Computed values

Q: What does r²SCAN give for Ba3ZrNb2O9 [P4/mmm]?
A: The density is 6.521 g/cm3, the average nearest-neighbor distance is 2.227 angstrom, the lattice parameter a is 4.130 angstrom, the unit cell dimension c is 12.43 angstrom and the average Zr-site bond length (6 nearest neighbors) is 2.086 angstrom.

Task: estimate the PBEsol result for HfZr [R-3m] (at 3 GPa).
Answer: density 10.50 g/cm3, average nearest-neighbor distance 3.112 angstrom and shortest distance between zirconium and a neighbouring atom 3.112 angstrom

Task: estimate the PBE+D3(BJ) result for VTeSe [P3m1].
Answer: density 6.725 g/cm3, average nearest-neighbor distance 2.543 angstrom, lattice parameter a 3.443 angstrom, unit cell dimension c 6.192 angstrom and average V-site bond length (6 nearest neighbors) 2.580 angstrom

Task: estimate the PBE result for Sr2HfZrO6 [Amm2].
Answer: density 6.238 g/cm3, average nearest-neighbor distance 2.185 angstrom, lattice parameter a 8.308 angstrom, lattice parameter b 5.872 angstrom, unit cell dimension c 5.904 angstrom and average Zr-site bond length (4 nearest neighbors) 2.070 angstrom

Q: What does PBEsol give for In2PAs [P3m1]?
A: The density is 5.209 g/cm3, the average nearest-neighbor distance is 2.571 angstrom, the lattice parameter a is 4.220 angstrom, the unit cell dimension c is 6.936 angstrom and the average In-site bond length (4 nearest neighbors) is 2.590 angstrom.

Task: estimate the PBE result for Tl2Al2SO3 [R-3m].
Answer: density 5.560 g/cm3, average nearest-neighbor distance 2.220 angstrom, lattice parameter a 5.754 angstrom, unit cell dimension c 16.96 angstrom and average Tl-site bond length (23 nearest neighbors) 3.732 angstrom

Task: estimate the r²SCAN result for CaPbTi2O6 [P4/mmm].
Answer: density 6.150 g/cm3, average nearest-neighbor distance 2.098 angstrom, lattice parameter a 3.897 angstrom, unit cell dimension c 7.805 angstrom and average Ca-site bond length (12 nearest neighbors) 2.718 angstrom

Q: What does PBEsol give for ZnHgTe2 [P4/mmm]?
A: The density is 8.617 g/cm3, the average nearest-neighbor distance is 2.922 angstrom, the lattice parameter a is 4.145 angstrom, the unit cell dimension c is 5.845 angstrom and the average Zn-site bond length (6 nearest neighbors) is 2.928 angstrom.

Q: What does PBE+D3(BJ) give for Ag2PbSiO4 [Pmmm]?
A: The density is 8.443 g/cm3, the average nearest-neighbor distance is 2.135 angstrom, the lattice parameter a is 2.799 angstrom, the lattice parameter b is 4.551 angstrom, the unit cell dimension c is 7.953 angstrom and the average Ag-site bond length (4 nearest neighbors) is 2.426 angstrom.

Task: estimate the PBE result for TaMoN2 [Imm2].
Answer: density 11.97 g/cm3, average nearest-neighbor distance 2.190 angstrom, lattice parameter a 2.933 angstrom, lattice parameter b 5.731 angstrom, unit cell dimension c 5.035 angstrom and average Mo-site bond length (6 nearest neighbors) 2.217 angstrom

Task: estimate the r²SCAN result for GaB4P4As [R3m].
Answer: density 3.798 g/cm3, average nearest-neighbor distance 2.012 angstrom, lattice parameter a 3.362 angstrom, unit cell dimension c 41.79 angstrom and average B-site bond length (4 nearest neighbors) 2.032 angstrom

Task: estimate the PBEsol result for NbVWSe8 [Cm].
Answer: density 4.930 g/cm3, average nearest-neighbor distance 2.323 angstrom, lattice parameter a 22.35 angstrom, lattice parameter b 4.754 angstrom, unit cell dimension c 6.084 angstrom and angle β between the conventional lattice vectors a and c 90.89 degrees

Task: estimate the PBEsol result for Y2AlVO7 [Cm].
Answer: density 3.994 g/cm3, average nearest-neighbor distance 1.821 angstrom, lattice parameter a 6.823 angstrom, lattice parameter b 9.171 angstrom, unit cell dimension c 4.994 angstrom and angle β between the conventional lattice vectors a and c 101.9 degrees

Q: What does r²SCAN give for NaCuAs [P63/mmc]?
A: The density is 4.438 g/cm3, the average nearest-neighbor distance is 2.601 angstrom, the lattice parameter a is 4.010 angstrom, the unit cell dimension c is 8.679 angstrom and the average Cu-site bond length (3 nearest neighbors) is 2.315 angstrom.

In experiments on Pr3InC (Pm-3m), a = 5.09 Å (cubic antiperovskite).
Task: estimate the PBE result for Pr3InC [Pm-3m].
Answer: density 7.104 g/cm3, average nearest-neighbor distance 2.732 angstrom, lattice parameter a 5.046 angstrom and average In-site bond length (12 nearest neighbors) 3.568 angstrom

Task: estimate the PBE result for Sr3Ti2SnO9 [P4/mmm].
Answer: density 5.370 g/cm3, average nearest-neighbor distance 2.140 angstrom, lattice parameter a 4.006 angstrom, unit cell dimension c 11.97 angstrom and average Ti-site bond length (6 nearest neighbors) 1.984 angstrom